Simulation summary

Q: What does B3LYP-D4/C-PCM give for the second transition state in the aqueous cleavage of the Si-Cl bond of SiCl(OH)2-Cl by water (3 further explicit waters, in pure water, associative path; at this point: Si-Cl breaks and H transfer) (remark: a structure keeps a stray imaginary mode)?
A: The d(Si–Cl) for the bond to the leaving group is 2.664 angstrom and the absolute value of the imaginary frequency is 133 1/cm.

Q: What does ωB97X-D3(BJ) give for the activated complex through which SiH2Cl2 and Zn(C2H5)2 exchange ligands in the gas phase to form SiH2ClCH2CH3 and Zn(C2H5)Cl (via the spin-singlet route)?
A: The interatomic distance R(Si-Cl) of the cleaving bond is 2.14 angstrom, the breaking-bond Si-Cl MBO is 0.93, the interatomic distance R(Zn-C) of the cleaving bond is 2.11 angstrom, the breaking-bond Zn-C MBO is 0.52, the length of the forming Si–C bond is 2.28 angstrom and the Mayer bond order between the bond-forming Si and C atoms is 0.54.

Task: estimate the ωB97X-D3(BJ) result for the gas-phase protonolysis TS for SiH2Cl2 + N2H4 → SiH2ClNHNH2 + HCl (via the spin-singlet route).
Answer: interatomic distance R(Si-Cl) of the cleaving bond 3.13 angstrom, breaking-bond Si-Cl MBO 0.17, interatomic distance R(H-N) of the cleaving bond 1.20 angstrom, breaking-bond H-N MBO 0.54, length of the forming Si–N bond 1.81 angstrom and Mayer bond order between the bond-forming Si and N atoms 0.98

Q: What does ωB97X-D3(BJ) give for the transition state of the gas-phase reaction HfCl4 + Si(CH3)(OSiH3)3 → Hf(CH3)Cl3 + SiCl(OSiH3)3 (singlet path; second reactant: a molecular model of a methyl; surface modeled: a low-k organosilicate) (remark: another of the model's groups binds in the highest saddle, which may lie too low)?
A: The length of the forming Si–Cl bond is 2.11 angstrom and the Mayer bond order between the bond-forming Si and Cl atoms is 0.93.

Q: What does ωB97X-D3(BJ) give for the reactant complex of the gas-phase reaction SiCl3(CH2CH2CH3) + Si(OCH3)(OSiH3)3 → Si(OSiH3)3(OSiCl2(CH2CH2CH3)) + CH3Cl (singlet; second reactant: a molecular model of a methoxy group; surface modeled: silica)?
A: The Si-Cl bond length (bond that breaks during the reaction) is 2.04 angstrom, the Mayer bond order for the silicon–chlorine bond that undergoes cleavage in the reaction is 1.19, the C-O bond length (bond that breaks during the reaction) is 1.42 angstrom, the Mayer bond order for the carbon–oxygen bond that undergoes cleavage in the reaction is 0.86, the Si-O bond distance (bond that forms during the reaction) is 3.54 angstrom and the MBO(Si–O) for the bond formed during the reaction is 0.00.

Task: estimate the ωB97X-D3(BJ) result for gaseous SiCl(NMe2)2⁺ (singlet, cation of: chlorobis(dimethylamido)silicon).
Answer: d(Si–Cl) 1.977 angstrom, distance from central Si to ligand N 1.645 angstrom, chlorine–silicon–nitrogen angle 118 deg and N–Si–N valence angle 125 deg

Task: estimate the ωB97X-D3(BJ) result for gaseous SiClI3 (name: chlorotriiodosilane).
Answer: d(Si–Cl) 2.032 angstrom, distance from central Si to ligand I 2.395 angstrom, chlorine–silicon–iodine angle 109 deg and I–Si–I valence angle 110 deg

Task: estimate the ωB97X-D3(BJ) result for the TS of the silylation VOCl3(g) + Si2H6(g) → VO(SiH3)Cl2(g) + SiH3Cl(g) (via the spin-singlet route).
Answer: length of the forming Si–Cl bond 2.31 angstrom and Mayer bond order between the bond-forming Si and Cl atoms 0.66

Q: What does ωB97X-D3(BJ) give for the gas-phase oxidative addition MoCp(CO)(NO) + SiH2Cl2 → Mo(SiH2Cl)CpCl(CO)(NO)?
A: The product Si-Cl distance for the bond that was broken is 2.62 angstrom, the MBO of the broken Si–Cl bond in the product is 0.28, the length of the newly formed Mo–Si bond in the product is 2.49 angstrom, the Mayer bond index for the Mo-Si bond formed in the product is 0.77, the length of the newly formed Mo–Cl bond in the product is 2.46 angstrom and the Mayer bond index for the Mo-Cl bond formed in the product is 0.77.

Task: estimate the ωB97X-D3(BJ) result for the transition state of the gas-phase ligand exchange PtCl2(CO)2 + SiH3N(CH3)2 → Pt(N(CH3)2)Cl(CO)2 + SiH3Cl (via the spin-singlet route).
Answer: length of the forming Si–Cl bond 2.30 angstrom and Mayer bond order between the bond-forming Si and Cl atoms 0.74

Q: What does ωB97X-D3(BJ) give for the gas-phase oxidative-addition TS for Rh(CH2CHCH2)(CO)2 + SiH2Cl2 → Rh(CH2CHCH2)(SiH2Cl)Cl(CO)2 (via the spin-singlet route)?
A: The interatomic distance R(Si-Cl) of the cleaving bond is 2.21 angstrom, the breaking-bond Si-Cl MBO is 0.79, the length of the forming Rh–Si bond is 2.57 angstrom, the Mayer bond order between the bond-forming Rh and Si atoms is 0.48, the length of the forming Rh–Cl bond is 2.52 angstrom and the Mayer bond order between the bond-forming Rh and Cl atoms is 0.42.

Task: estimate the B3LYP-D4/C-PCM result for the first transition state in the aqueous cleavage of the Si-Cl bond of SiCl2(OH)-Cl by F⁻ (3 further explicit waters, etchant at 1 mol/L, associative path; at this point: Si-F forms).
Answer: d(Si–Cl) for the bond to the leaving group 2.099 angstrom, absolute value of the imaginary frequency 190 1/cm, length of the forming Si–F bond 2.415 angstrom and attack angle relative to the bond to the leaving group 173 deg

Task: estimate the B3LYP-D4/C-PCM result for the first transition state in the aqueous cleavage of the Si-Cl bond of Si(OSiH3)(OH)2-Cl (a cluster model of SiO2 with leftover Cl) by HF2⁻ (3 further explicit waters, etchant at 1 mol/L, associative path; at this point: Si-F forms).
Answer: d(Si–Cl) for the bond to the leaving group 2.173 angstrom, absolute value of the imaginary frequency 178 1/cm, length of the forming Si–F bond 2.186 angstrom and attack angle relative to the bond to the leaving group 175 deg

Q: What does ωB97X-D3(BJ) give for the SiCl3(CH2CH2CH3) + SiH3OH → SiCl2(OSiH3)(CH2CH2CH3) + HCl transition state (gas phase) (singlet path; second reactant: a molecular model of a lone silanol, in its smallest model; surface modeled: silica)?
A: The interatomic distance R(Si-Cl) of the cleaving bond is 2.54 angstrom, the breaking-bond Si-Cl MBO is 0.53, the interatomic distance R(H-O) of the cleaving bond is 1.05 angstrom, the breaking-bond H-O MBO is 0.64, the length of the forming Si–O bond is 1.76 angstrom and the Mayer bond order between the bond-forming Si and O atoms is 0.85.

Q: What does ωB97X-D3(BJ) give for the gas-phase reaction SiCl3(CH2CH2CH3) + Si(NH2)(OSiH3)3 → Si(OSiH3)3(NHSiCl2(CH2CH2CH3)) + HCl (second reactant: a molecular model of an amino group on oxide; surface modeled: silicon oxynitride)?
A: The length of the reacting Si–Cl bond in the first reactant is 2.04 angstrom, the Mayer bond order of the reacting Si-Cl bond in the first reactant is 1.20, the Hirshfeld charge q_Si in reactant 1 is 0.36 e, the d(H–N) of the reacting bond in the second reactant is 1.01 angstrom and the Mayer's bond order for the reacting hydrogen-nitrogen bond in the second-listed reactant is 0.93.

Q: What does ωB97X-D3(BJ) give for the product-side complex on the gas-phase pathway from SiCl3(CH2CH2CH3) + Si(OH)(OSiH3)3 to SiCl2(OH)(CH2CH2CH3) + SiCl(OSiH3)3 (singlet; second reactant: a molecular model of a lone silanol; surface modeled: silica)?
A: The Si-Cl bond length (bond that breaks during the reaction) is 5.17 angstrom, the Mayer bond order for the silicon–chlorine bond that undergoes cleavage in the reaction is 0.00, the Si-O bond length (bond that breaks during the reaction) is 3.73 angstrom, the Mayer bond order for the silicon–oxygen bond that undergoes cleavage in the reaction is 0.00, the Si-O bond distance (bond that forms during the reaction) is 1.62 angstrom and the MBO(Si–O) for the bond formed during the reaction is 1.32.